First-principles data

r²SCAN predicts that CaYAgSe3 (#12) has an enthalpy of formation of -1.7 eV/atom.

r²SCAN predicts that NiRhPtGa (#119) has an enthalpy of formation of -0.4 eV/atom.

r²SCAN predicts that LaNi10Si2 (#129) has an enthalpy of formation of -0.4 eV/atom.

r2SCAN+rVV10 gives MnCr3Te8 (#166) an enthalpy of formation of -0.4 eV/atom.

r²SCAN gives Sr2RuSbO6 (P21/c) an enthalpy of formation of -2.1 eV/atom.

r2SCAN+rVV10 predicts that K3Ac2PuSe6 (#12) has an enthalpy of formation of -2.0 eV/atom.

r²SCAN predicts that Pd6Cu5Sn (#65) has an enthalpy of formation of -0.3 eV/atom.

r2SCAN+rVV10 predicts that C7H5KO5S (#2) has an enthalpy of formation of -0.7 eV/atom.

r²SCAN gives Sc6Rh5Al (#71) an enthalpy of formation of -0.9 eV/atom.

r²SCAN predicts that VFe4 (#84) has an enthalpy of formation of -0.1 eV/atom.

r2SCAN+U predicts that Sr2YBiCu2O7 (#46) has an enthalpy of formation of -2.2 eV/atom.

r2SCAN+U gives Tm2CuB4O10 (P21/c) an enthalpy of formation of -3.0 eV/atom.

r2SCAN+rVV10 predicts that Hg6As2BrCl2 (#2) has an enthalpy of formation of -0.3 eV/atom.

r²SCAN gives Sc3CoAl3Si2 (#189) an enthalpy of formation of -0.7 eV/atom.

r2SCAN+rVV10 predicts that Mg6RhBi2 (Immm) has an enthalpy of formation of -0.3 eV/atom.

r2SCAN+rVV10 predicts that AsSeS (#12) has an enthalpy of formation of 0.0 eV/atom.

r²SCAN predicts that NaYRuH6 (#216) has an enthalpy of formation of -0.6 eV/atom.

r²SCAN gives CaAg2Au4Sn (#166) an enthalpy of formation of -0.3 eV/atom.

r²SCAN predicts that Sr3Zn2O4Cl2 (#139) has an enthalpy of formation of -2.4 eV/atom.

r2SCAN+rVV10 gives C21H14N2O2 (#2) an enthalpy of formation of 0.0 eV/atom.

r2SCAN+rVV10 predicts that Ba6AgP2 (#162) has an enthalpy of formation of -0.7 eV/atom.

r²SCAN gives VNi14Pt (P4/mmm) an enthalpy of formation of 0.0 eV/atom.

r2SCAN+rVV10 gives NaSrScCl6 (#163) an enthalpy of formation of -2.5 eV/atom.

r2SCAN+rVV10 predicts that Fr3Sb5O9 (#157) has an enthalpy of formation of -1.5 eV/atom.